MgZn3S2Se2 in Amm2 by LDA -> volume per atom 21.0 Å³ per atom